{"formula": "underdense amorphous InGaZnO4 of density 5.24 g/cm³", "case": "O atom (bonded to 1 In, 1 Ga and 1 Zn; 2.47 Å from the defect) at interstitial H (charge +1; as a hydroxyl; nearest metals Ga at 2.3 Å, Zn at 2.6 Å, In at 2.6 Å, Zn at 3.1 Å and Zn at 3.4 Å)", "xc": "DFT (r2SCAN)", "remark": "not checked against measurements; a learned potential made the glass; without the cell's charged background, about 0.2 eV higher per unit of positive charge; with the core hole its sign may differ", "initial-state O 1s core-level shift (CLS) from the mean O binding energy in the defect-free film [eV]": -0.06, "initial-state O 1s core-level binding energy shift relative to the same atom in the defect-free structure [eV]": 0.29}